When a (100) slab of orthorhombic ordered In0.2Ga0.8As0.2Sb0.8 (space group Imm2) (8.7 Å film) is calculated with PET-MAD-S 1.6 (machine-learned potential), the surface energy is 0.6 J/m².
When a (010) slab of monoclinic Al2Cu (space group P21/m) (8.4 Å film) is calculated with r2SCAN, the surface energy is 1.1 J/m².
When a (001) slab of monoclinic AuCsSSe2 (space group C2/c) (7.0 Å film) is calculated with PET-OMat-S (machine-learned potential), the surface energy is 0.0 J/m².
When a (001) slab of monoclinic AgO2Pd (space group P2/m) (14.0 Å film) is calculated with PBEsol, the surface energy is 0.9 J/m².
When the (100) surface of BaZn2Al5 (space group Immm) (10.6 Å film) is calculated with HSE06 (remark: doubtful: it includes the strain energy of another functional's geometry), the surface energy is 0.7 J/m².
We ran r2SCAN+D3(BJ)-ATM on a (110) slab of triclinic Hf3Lu4O12 (space group P-1) (7.8 Å film) and found that its surface energy is 1.5 J/m².
When the (010) surface of Sc2InN3 (space group Pmmn) (9.1 Å film) is calculated with HSE06 (remark: doubtful: it includes the strain energy of another functional's geometry), the surface energy is 1.1 J/m².
We ran PBEsol on a (110) slab of tetragonal AgAl3 (space group P4/nmm) (10.2 Å film) and found that its surface energy is 1.1 J/m².
When a (110) slab of tetragonal FeNi5 (space group P4/mmm) (5.2 Å film) is calculated with EAM (force field), the surface energy is 1.8 J/m².
When the (001) surface of FePt2Ni6 (space group C2/m) (7.2 Å film) is calculated with SevenNet-0 (machine-learned potential), the surface energy is 1.7 J/m².
We ran HSE06 on the (311) surface of fcc Ir (space group Fm-3m) (6.9 Å film) (remark: doubtful: it includes the strain energy of another functional's geometry) and found that its surface energy is 3.3 J/m².
When a (11-20) slab of monoclinic AuPd2Pt (space group C2/m) (5.6 Å film) is calculated with vdW-DF2 (remark: doubtful: it includes the strain energy of another functional's geometry), the surface energy is 1.2 J/m².
We ran r2SCAN on a (100) slab of tetragonal AlPd2 (space group I4/mmm) (13.2 Å film) and found that its surface energy is 2.0 J/m².
When a (100) slab of tetragonal AgAl (space group P4/mmm) (4.3 Å film) is calculated with r2SCAN+SOC (remark: doubtful: it includes the strain energy of another functional's geometry), the surface energy is 1.0 J/m².
We ran HSE06 on a (110) slab of orthorhombic AlLaMgNi (space group Cmc21) (11.9 Å film) (remark: doubtful: it includes the strain energy of another functional's geometry) and found that its surface energy is 1.3 J/m².
When a (11-20) slab of hexagonal PRbZn (space group P-6m2) (12.2 Å film) is calculated with r2SCAN+D3(BJ), the surface energy is 0.6 J/m².
When a (110) slab of cubic CoFeGaSi (space group F-43m) (3.9 Å film) is calculated with PBEsol, the surface energy is 1.8 J/m².
When the (110) surface of TaPt8 (space group I4/mmm) (17.7 Å film) is calculated with BEEF-vdW (remark: doubtful: it includes the strain energy of another functional's geometry), the surface energy is 1.7 J/m².
When a (010) slab of monoclinic ordered Cd0.4Hg0.4Zn0.2S (space group Cm) (6.1 Å film) is calculated with PBEsol, the surface energy is 0.4 J/m².
When a (11-20) slab of hexagonal PdSrTe (space group P-6m2) (6.9 Å film) is calculated with r2SCAN+SOC (remark: doubtful: it includes the strain energy of another functional's geometry), the surface energy is 0.7 J/m².
We ran HSE06 on the (010) surface of Y6C2N (space group C2/m) (5.3 Å film) (remark: doubtful: it includes the strain energy of another functional's geometry) and found that its surface energy is 1.5 J/m².
We ran EAM (force field) on a (0001) slab of hexagonal AlCuMg2 (space group P63/mmc) (12.6 Å film) and found that its surface energy is 0.5 J/m².
When the (101) surface of NbIr (space group P4/mmm) (6.9 Å film) is calculated with MS-B86bl (remark: doubtful: it includes the strain energy of another functional's geometry), the surface energy is 2.6 J/m².
When a (001) slab of orthorhombic GePdZr (space group Pnma) (15.4 Å film) is calculated with HSE06 (remark: doubtful: it includes the strain energy of another functional's geometry), the surface energy is 2.3 J/m².